Simulation summary

crystal & symmetry & theory & average distance d$_{avg}$ from Zr to the 12 nearest atoms [Å] \\
\hline
HfZrTi6Si8 & Cmmm & GGA-PBEsol & 2.807 \\